cubic ScAg₂In (space group Fm3̄m), neutral antisite In on the Ag sublattice (In_{Ag}), 64-site supercell by r²SCAN+SOC (remark: doubtful) => density of states within about 0.4 eV of the Fermi level 0.386 states/eV per atom
tetragonal Ag₃CuAl₃ (space group I4mm) by DFT (PBEsol) => density of states within about 0.2 eV of the Fermi level 0.274 states/eV per atom